Calculated properties

At the r2SCAN+U level, a substitutionally disordered alloy of Sr3V0.25Ti1.75O7 (space group I4/mmm) shows a mean sizes of spin moments in atomic spheres (V) of 0.75 μB.
According to r2SCAN with HSE06 band edges, an Al atom occupying a Ti lattice site (AlTi) in MgO10P2Ti2 (space group P21/c) has an emission width at 300 K (electron capture at charge 0) of 0.84 eV.
At the r²SCAN level, a neutral vacancy on the O sublattice (VO) in Ba3Ir2O9Sr (space group C2/c) (site 8f at 0.04 0.18 0.1, O-rich) shows a unrelaxed formation energy of 3.65 eV.
At the r2SCAN with HSE06 band edges level, a Se-on-F antisite defect (SeF) in BaCuFSe (space group P4/nmm) (in the growth that favours it most) shows a formation energy with Fermi level in mid gap of 2.31 eV.
At the r2SCAN with HSE06 band edges level, interstitial Mg (Mg_i) in Mg3O6Te (space group R3) (in the growth that favours it most) (remark: further charges may be stable) shows a formation energy with Fermi level in mid gap of 1.57 eV.
At the r²SCAN level, the (110) surface of Sc2Si9B36C (space group Cm) (ending in B over Sc) shows a work function of 4.48 eV.
At the HSE06 level, a N atom occupying a Te lattice site (NTe) in BeTe2Zn (space group Pmn21) (site 2a at 0 0.43 0.86) shows a transition level above valence band (0/-1) of 0.06 eV and a transition level below conduction band (0/-1) of 2.51 eV.
At the r²SCAN level, Bi at infinite dilution in ErMnNi4 (space group F-43m) (remark: it replaces Mn) shows a heat of solution at saturation of 1.47 eV and a change of volume of 8.4 Å³ per solute atom.
At the r2SCAN+rVV10 with HSE06 band edges level, a F atom occupying an O lattice site (FO) in AsOSbSr4 (space group I4mm) (in the growth that favours it most) shows a formation energy with Fermi level at valence band top (charge +1) of -1.18 eV and a formation energy with Fermi level at valence band top (charge 0) of 0.55 eV.
At the r²SCAN level, the (10-11) surface of InPb8Rb5 (space group R-3m) (top layer half a plane of Rb, then Rb and Pb) shows an outer atoms move out from slab middle (Rb) of -0.55 Å.
According to r2SCAN+rVV10 with HSE06 band edges, a vacancy on the Se sublattice (VSe) in CdI2-type Se2Sn (in the growth that favours it most) (remark: further charges may be stable) has a formation energy with Fermi level at valence band top (charge +2) of -0.38 eV, a formation energy with Fermi level at valence band top (charge +1) of 0.44 eV and a formation energy with Fermi level at valence band top (charge 0) of 1.28 eV.
According to r²SCAN, Al on C's site next to Al on C's site in C (space group Fd-3m) has a binding energy (positive if they attract) (Al_C(0) + Al_C(+1) → Al_C–Al_C(+1)) of 2.85 eV, a binding energy (positive if they attract) (Al_C(0) + Al_C(0) → Al_C–Al_C(0)) of 2.51 eV, a binding energy (positive if they attract) (Al_C(-1) + Al_C(0) → Al_C–Al_C(-1)) of -0.27 eV and a binding energy (positive if they attract) (Al_C(-1) + Al_C(-1) → Al_C–Al_C(-2)) of -3.73 eV.
According to r²SCAN, the (001) surface of Cu2Ge2Y (space group I4/mmm) (top layer half a plane of Y, then Ge) has a surface energy of 1.53 J/m2.
According to HSE06, the Mg-Al pair (MgHf–AlHf) in ferroelectric orthorhombic HfO2 has a binding energy (positive if they attract) (Fermi level at mid-gap) of -0.11 eV and a binding energy (positive if they attract) (Fermi level at the conduction band's bottom) of -0.11 eV.
According to CCSD(T) embedded in RPA+, diffusion of interstitial F in bixbyite O3Y2 (1- charge state) (remark: this method missed its lab check) has a migration barrier (in all three dimensions) of 2.01 eV.
According to r2SCAN+rVV10, Sn3TeS8 (space group R-3m) has an exfoliation energy of 15.9 meV/Å², an exfoliation energy of 63 meV/atom and an exfoliation energy from a better stacking of 16.3 meV/Å².
According to HSE06, the (10-11) surface of SrGe7P12 (space group R-3) (ending in Ge over P, from the bulk band edges) has an ionization energy of 5.43 eV.
According to HSE06, a C atom occupying a Sb lattice site (CSb) in AlInSb2 (space group P-4m2) has a transition level above valence band (0/-1) of 0.03 eV and a transition level below conduction band (0/-1) of 1.23 eV.
According to HSE06, a Gd atom occupying a Ba lattice site (GdBa) in Ba2Ga2MgP4 (space group C2/m) (remark: 4f levels left out) has a transition level above valence band (+1/0) of 0.90 eV and a transition level below conduction band (+1/0) of 0.01 eV.
According to r²SCAN, BiMn7O12 (space group Im-3) has a sizes of spin moments (with spin-orbit coupling, Mn) of 3.40 μB and a net spin moment (with spin-orbit coupling) of 27.98 μB per formula unit.
At the r2SCAN+rVV10 level, HfSe4Ta (space group P2/m) shows a states at Fermi level with spin-orbit coupling of 0.35 per eV per atom.
According to r2SCAN+rVV10 with HSE06 band edges, an Al-on-Ca antisite defect (AlCa) in Al2As4Ba2Ca (space group C2/m) has a transition level above valence band (+1/0) of 0.82 eV and a transition level below conduction band (+1/0) of 0.02 eV.
According to HSE06, the (100) surface of SnTe4Y2 (space group C2/m) (top layer half a plane of Sn, then Te, from the bulk band edges) has an electron affinity of 3.79 eV.
According to r2SCAN with HSE06 band edges, Al on Dy's site in Dy2O3 (space group Ia-3) (site 8a at 0 0 0) (remark: further charges may be stable) has a unpaired electrons outside 4f shells (charge +3) of 1, a unpaired electrons outside 4f shells (charge +1) of 1 and a unpaired electrons outside 4f shells (charge 0) of 0.00.
According to HSE06, the (001) surface of O7Pr3Sb (space group Cmcm) (top layer 2 O, then PrSb, from the bulk band edges) (remark: 4f levels left out) has an electron affinity of 2.03 eV.
According to r2SCAN with HSE06 band edges, Mg on Sc's site in CuScHfS4 (space group Imma) (in the growth that favours it most) has a formation energy with Fermi level at valence band top (charge 0) of 0.77 eV and a formation energy with Fermi level at valence band top (charge -1) of 0.78 eV.
At the HSE06 level, the N-Li pair (NO–LiGa) in beta-Ga2O3 shows a transition level above valence band (0/-2) of 2.59 eV, a transition level below conduction band (0/-2) of 1.60 eV, a transition level above valence band (-2/-3) of 3.79 eV and a transition level below conduction band (-2/-3) of 0.39 eV.
According to r2SCAN with HSE06 band edges, a Li atom occupying a Sr lattice site (LiSr) in GeO6SrTe (space group P312) (in the growth that favours it most) (remark: further charges may be stable) has a formation energy with Fermi level in mid gap of 1.68 eV.
According to r²SCAN, the (10-10) surface of BaGe2Ni4Sr (space group P-6m2) (top layer 2 Ge, then SrNi2) has a work function of 4.24 eV.
At the HSE06 level, the Zn-Ge pair (ZnAl–GeAl) in α-Al2O3 shows a binding energy (positive if they attract) (Ge_Al(+1) + Zn_Al(+1) → Ge_Al–Zn_Al(+2)) of -0.36 eV, a binding energy (positive if they attract) (Ge_Al(+1) + Zn_Al(0) → Ge_Al–Zn_Al(+1)) of 0.10 eV, a binding energy (positive if they attract) (Ge_Al(+1) + Zn_Al(-1) → Ge_Al–Zn_Al(0)) of 0.68 eV and a binding energy (positive if they attract) (Ge_Al(-1) + Zn_Al(-1) → Ge_Al–Zn_Al(-2)) of -0.37 eV.
At the r²SCAN level, the (110) surface of AgO4PdRh (space group Imma) (top layer Ag, then 2 O, from the bulk band edges) shows an ionization energy of 4.69 eV.
According to r2SCAN+rVV10 with HSE06 band edges, the H interstitial (H_i) in Cd4SSeTe2 (space group I-42m) (remark: further charges may be stable) has a transition level above valence band (+1/-1) of 1.30 eV and a transition level below conduction band (+1/-1) of 0.08 eV.